First-principles data

| crystal | system | functional | remark | initial-state contribution to the O 1s binding energy shift from the average over O atoms in the defect-free film [eV] | initial-state oxygen 1s core-electron binding energy minus that of the same atom without the defect [eV] |
|---|---|---|---|---|---|
| InGaZnO4 (amorphous, low density, 5.24 g/cm³) | O atom (bonded to 3 In; 3.49 Å from the defect) at an O vacancy holding two H (charge 0; as two H on metals; the missing O was bonded to 2 In and 1 Ga; nearest metals Ga at 1.8 Å, In at 2.3 Å, In at 2.4 Å, Ga at 3.2 Å and Ga at 3.4 Å) | r2SCAN | not checked against measurements; a learned potential made the glass; with the core hole its sign may differ | 0.12 | -0.01 |